Calculated properties

Compound	Space group	Case	Method	EA [eV]
trigonal As1 In3 P2	P3m1	(11-20) face, 4.3 Å thick film	r2SCAN+D3(BJ)	3.49
silicon disulfide	-	(110)-oriented slab, thickness: approx. 14 Å	r²SCAN	4.26
trigonal ordered Mg₀.₅Zn₀.₅O	P3m1	(11-20) face, 4.9 Å thick film	GGA-PBEsol	3.46
Ga2AlAs3	P3m1	(11-20) surface, 4.1 Å film	HSE06@PBE	3.36